At the r2SCAN level, amorphous Fe₄₂Co₃₁Mo₁₅Ta₁₂ (remark: a learned potential made the glass) shows a volumetric mass density of 10.020 g/cm³, a mean number of nearest neighbours of 12.625, an average bond distance of 2.650 Å and a formation energy E_f of 0.155 eV/atom. At the r²SCAN+rVV10 level, amorphous Te₄₉S₃₈Sb₁₃ (remark: a learned potential made the glass) shows a density d of 4.76 g/cm³. At the r²SCAN+rVV10 level, amorphous SiO₂-Al₂O₃-SrO (molar ratio 89:4.7:6.3) (remark: a learned potential made the glass) shows a density d of 2.44 g/cm³. At the r²SCAN+rVV10 level, amorphous Te₆₃As₃₇ (remark: a learned potential made the glass) shows a volumetric mass density of 5.390 g/cm³, a Young's modulus of elasticity of 19.253 GPa, a mean number of nearest neighbours of 2.447, an average bond distance of 2.671 Å and a formation energy E_f of 0.119 eV/atom. According to r2SCAN, amorphous Ti₄₇Zr₂₇Ni₂₆ (remark: a learned potential made the glass) has a density d of 6.10 g/cm³. At the r²SCAN+rVV10 level, amorphous Bi55Pb27Si18 oxide (remark: a learned potential made the glass) shows a volumetric mass density of 7.617 g/cm³, a Young's modulus of elasticity of 41.257 GPa, an average number of nearest neighbors per cation of 4.658, an average bond distance of 2.198 Å and a formation energy E_f of -1.663 eV/atom. At the a learned potential level, amorphous La₂O₃-SiO₂-Al₂O₃ (molar ratio 41.4:43.8:14.8) shows a volumetric mass density of 4.777 g/cm³, a number density of 67.287 atoms/nm³ and a coordination number averaged over all cations of 5.717. At the r²SCAN+rVV10 level, amorphous Sb₂₈Te₂₆Ge₂₄S₂₂ (remark: a learned potential made the glass) shows a volumetric mass density of 5.038 g/cm³, a Young's modulus of elasticity of 25.639 GPa, a mean number of nearest neighbours of 2.827, an average bond distance of 2.641 Å and a formation energy E_f of -0.039 eV/atom. According to r²SCAN+rVV10, amorphous Ge₄₀Se₃₅Ga₂₅ (remark: a learned potential made the glass) has a volumetric mass density of 5.034 g/cm³, a Young's modulus of elasticity of 60.351 GPa, a mean number of nearest neighbours of 3.547, an average bond distance of 2.470 Å and a formation energy E_f of -0.221 eV/atom. According to r²SCAN+rVV10, amorphous Si79Al21 oxynitride with 70% N (remark: a learned potential made the glass) has a density d of 2.93 g/cm³. At the r2SCAN level, amorphous W80Ni20 (remark: a learned potential made the glass; some cells are partly ordered) shows a density d of 17.4 g/cm³. At the r2SCAN level, amorphous Zr₇₀P₂₄Ta₆ (remark: a learned potential made the glass) shows a volumetric mass density of 6.752 g/cm³, a mean number of nearest neighbours of 11.807, an average bond distance of 3.067 Å and a formation energy E_f of -0.670 eV/atom. According to r²SCAN+rVV10, amorphous Se₃₀As₂₉Si₂₂Ge₁₉ (remark: a learned potential made the glass) has a density d of 4.24 g/cm³. According to r²SCAN+rVV10, amorphous Te₈₇Sb₁₃ (remark: a learned potential made the glass) has a density d of 5.82 g/cm³. At the a learned potential level, amorphous Si₀.₅La₀.₄Y₀.₁O₁.₂₅N₀.₃₃ shows a volumetric mass density of 4.639 g/cm³, a number density of 69.950 atoms/nm³ and a coordination number averaged over all cations of 5.583. At the r²SCAN+rVV10 level, amorphous In₂O₃-SnO₂-Al₂O₃ (molar ratio 60.2:30.5:9.3) (remark: a learned potential made the glass) shows a density d of 6.49 g/cm³. At the r²SCAN+rVV10 level, amorphous Hf₀.₆₈Zr₀.₁₇Al₀.₁Si₀.₀₅O₀.₇₈N₀.₇₈ (remark: a learned potential made the glass) shows a density d of 8.45 g/cm³. According to r²SCAN+rVV10, amorphous Al₂O₃-TiO₂ (molar ratio 62.6:37.4) (remark: a learned potential made the glass) has a density d of 3.38 g/cm³. At the r²SCAN+rVV10 level, amorphous In₂O₃/Ga₂O₃-doped ZnO (12 mol% In₂O₃ and 7.8 mol% Ga₂O₃) (remark: a learned potential made the glass) shows a density d of 5.79 g/cm³. At the r²SCAN+rVV10 level, amorphous HfO₂-ZrO₂ (44 mol% ZrO₂, balance HfO₂) (remark: a learned potential made the glass) shows a density d of 7.72 g/cm³. At the a learned potential level, amorphous Si₀.₅₃La₀.₄₇O₁.₆₄N₀.₀₉ shows a volumetric mass density of 4.469 g/cm³, a number density of 68.109 atoms/nm³ and a coordination number averaged over all cations of 5.547. According to r²SCAN+rVV10, amorphous SiO₂-HfO₂-ZrO₂ (molar ratio 40:31:29) (remark: a learned potential made the glass) has a volumetric mass density of 5.249 g/cm³, a Young's modulus of elasticity of 97.626 GPa, an average number of nearest neighbors per cation of 5.212, an average bond distance of 1.955 Å and a formation energy E_f of -3.368 eV/atom. According to r²SCAN+rVV10, amorphous HfO₂-Al₂O₃-SiO₂ (molar ratio 75.1:15.6:9.2) (remark: a learned potential made the glass) has a density d of 7.50 g/cm³. At the r²SCAN+rVV10 level, amorphous Ga9Se81Te10 (remark: a learned potential made the glass) shows a volumetric mass density of 4.520 g/cm³, a Young's modulus of elasticity of 14.576 GPa, a mean number of nearest neighbours of 2.277, an average bond distance of 2.429 Å and a formation energy E_f of -0.057 eV/atom.